Simulation summary

Q: What does r²SCAN with semicore states give for an In atom (bonded to 5 O at 2.04 to 2.29 Å) in amorphous mixed oxide of indium, gallium and zinc in the atomic proportions 1:1:2 (pristine structure from quench run 4) (remark: such values missed their lab check, which had only other elements; a learned potential made the glass)?
A: The ¹¹⁵In C_Q is 277 MHz.

Task: estimate the DFT (PBEsol) result for LaScO3 perovskite (fully relaxed Pnma, axes apc ≤ bpc ≤ cpc, single-domain response at 0 K and constant strain) (remark: not checked against measurements).
Answer: ΔD/(ε0 ΔE) along a between E = ±1 MV/cm 32.3, a-axis polarisation induced by a field of 1 MV/cm 2.77 μC/cm² and Wst (1 MV/cm, E ∥ a) 1.38 J/cm³

Task: estimate the RPBE//rev-vdW-DF2 result for Al(C2H5)Cl2 adsorbate on Al3Ti(110), Al-terminated (remark: the same calculation in rev-vdW-DF2 missed its lab check on binding energies).
Answer: harmonic Gibbs free energy of adsorption at 10 Pa and 200 °C 0.49 eV, harmonic Gibbs free energy of adsorption at 10 Pa and 300 °C 0.76 eV and harmonic Gibbs free energy of adsorption at 10 Pa and 400 °C 1.03 eV

Task: estimate the LC-ωPBE-D3(BJ)/SMD//B3LYP-D4 result for the aqueous oxidation of the Si-Si bond of SiH2(OH)-SiH2PH2 (a cluster model of phosphorus-doped silicon) by H2O2 (3 more waters included explicitly, 1 mol dm⁻³ etchant, oxidation proceeds stepwise) (remark: this method missed its lab check).
Answer: Gibbs energy change ΔG for forming the prereaction complex from the separated reactants at 25 °C 26.7 kJ/mol, free energy of intermediate 1 (adduct) at 25 °C with respect to the separated reactants 83.1 kJ/mol, relative Gibbs energy of TS2 (2 H transfers, 25 °C, separated reactants = 0) 89.1 kJ/mol, Gibbs free energy of the second intermediate (adduct) relative to the separated reactants at 25 °C 44.9 kJ/mol, Gibbs energy of the third transition state relative to the separated reactants (Si-O forms, Si-Si breaks, O-O breaks and 3 H transfers, 25 °C) 111.6 kJ/mol and G_rel of the product complex (25 °C, reference: infinitely separated reactants) -509.4 kJ/mol

Task: estimate the optB88-vdW//rev-vdW-DF2 result for the reaction CH2CN* + O* → CHCN* + OH* on W(110) (remark: not checked against measurements).
Answer: ΔE of reaction with adsorbates at infinite separation 1.11 eV

Q: What does transition-state theory on rev-vdW-DF2//r²SCAN+rVV10 (no better than guessing on published processes) give for the initial uptake of HfCl4 after the inhibitor (dimethylamino)dimethyl(octyl)silane (100 Pa; a layer with a one-molecule gap in each cell wherever it stays) on bare W(110) versus amorphous Si3N4 with 4.3 NH2 and 4.3 NH per nm² (precursor at 10 Pa) (remark: this method missed its lab check on sticking probabilities; first steps on ideal surfaces, not a film's selectivity; one patch of a glass that a learned potential made; the slab has a lower form; this approach missed its lab check on selectivity; uptake on Si3N4 may be too high; uptake on W(110) may be too high)?
A: The log10 of the relative uptake rate on W(110) versus Si3N4 at 150 °C is 0.0, the log10 of the relative uptake rate on W(110) versus Si3N4 at 250 °C is 0.0 and the log10 of the relative uptake rate on W(110) versus Si3N4 at 350 °C is 0.0.

Task: estimate the scalar-relativistic Hartree-Fock result for a free pair of neutral phosphorus and lanthanum atoms (lowest state found, referenced to the free atoms) (remark: not checked against measurements).
Answer: potential energy of interaction with the atoms 0.25 Å apart 8807.8 eV, potential energy of interaction with the atoms 0.3 Å apart 5844.2 eV, potential energy of interaction with the atoms 0.35 Å apart 3944.6 eV, potential energy of interaction with the atoms 0.4 Å apart 2758.9 eV, potential energy of interaction with the atoms 0.45 Å apart 2002.8 eV and potential energy of interaction with the atoms 0.5 Å apart 1499.7 eV

Task: estimate the HSE06 on r²SCAN+rVV10 geometries result for a freestanding (001)-oriented HfO2 thin film 6 cation layers thick, cut from the ferroelectric orthorhombic Pca2_1 phase (biaxially strained by -1.5%, bare surfaces, polar axis [001], surface polarity assigned as cut) (remark: not checked against measurements).
Answer: E_bulk(parent crystal, same strain) − E_bulk(monoclinic P21/c, unstrained) 98.6 meV per cation